DFT results

Crystal  Symmetry  System  Theory  Remark  Result
monoclinic Rb₂K₂AgAuP₂  Pm  -0.75% biaxial strain in the (010) plane  HSE06  -  calculated energy gap 1.70 eV
Mn2AlPt  P4/mmm  -  LDA  not the ground state  average volume per atom 12.6 Å3/atom
orthorhombic Sn₅STe₄  Imm2  at 4 GPa  PBEsol  -  lattice parameter a 4.270 Å; unit-cell parameter b 30.15 Å; c 4.310 Å; crystallographic density Dx 6.798 g/cc; mean distance to the closest neighbouring atom 2.928 Å; shortest S nearest-neighbour distance 2.784 Å
tetragonal Ca₄SbS₂Cl  I4/mmm  -  PBEsol  -  C13 17.64 GPa; C33 97.25 GPa; C44 23.44 GPa; VRH Poisson's ratio 0.233; vL (polycrystal) 5.295 km/s; transverse wave speed cT in a polycrystalline solid 3.126 km/s
orthorhombic WO₃  Pbcn  at 8 GPa  HSE06  -  longest O–X distance (X = first-shell neighbor) 1.962 Å; volumetric strain -11.25 %
monoclinic Re₂GaC  C2/m  -  PBEsol  -  average volume per atom 12.4 Å3/atom
tetragonal Ba₃ZnAs₂O  P4/mmm  at 1 GPa  LDA  -  average volume per atom 30.4 Å3/atom
cubic Sr₄In₆O₁₂S  I4̄3m  -  mBJ  -  calculated energy gap 3.67 eV